Simulation summary

formula  space group  system  functional  result
LiLa₂NbO₆  P2₁/c, No. 14  -  r2SCAN+U  share of the heat-carrying phonons' scattering that is by four-phonon collisions at 300 K by the Boltzmann equation in r2SCAN+U 8.5 %
SrCu₂O₂  I4₁/amd, No. 141  -  r2SCAN+U  share of the heat-carrying phonons' scattering that is by four-phonon collisions at 300 K by the Boltzmann equation in r2SCAN+U 19.7 %
LaMoO₃  Pnma, No. 62  temperature: 300  r2SCAN+U  share of the heat-carrying phonons' scattering that is by four-phonon collisions at 300 K by the Boltzmann equation in r2SCAN+U 7.6 %; free path beyond which half of the heat is carried at 300 K by the Boltzmann equation in r2SCAN+U 46.2 nm
NiSO₄  Pnma, No. 62  temperature: 300  r2SCAN+U  share of the heat-carrying phonons' scattering that is by four-phonon collisions at 300 K by the Boltzmann equation in r2SCAN+U 12.5 %; free path beyond which half of the heat is carried at 300 K by the Boltzmann equation in r2SCAN+U 15.5 nm
Cd₂Mn₃O₈  C2/m, No. 12  temperature: 300  r2SCAN+U  share of the heat-carrying phonons' scattering that is by four-phonon collisions at 300 K by the Boltzmann equation in r2SCAN+U 4.7 %; free path beyond which half of the heat is carried at 300 K by the Boltzmann equation in r2SCAN+U 59.9 nm
NdCu3Fe4O12  Im-3  -  r2SCAN+U  share of the heat-carrying phonons' scattering that is by four-phonon collisions at 300 K by the Boltzmann equation in r2SCAN+U 3.6 %
α-quartz BeF₂  P3₁21, No. 152  -  r2SCAN+U  share of the heat-carrying phonons' scattering that is by four-phonon collisions at 300 K by the Boltzmann equation in r2SCAN+U 30.0 %
Ga2Al2Sb2O9  Pbam  -  r2SCAN+U  share of the heat-carrying phonons' scattering that is by four-phonon collisions at 300 K by the Boltzmann equation in r2SCAN+U 19.0 %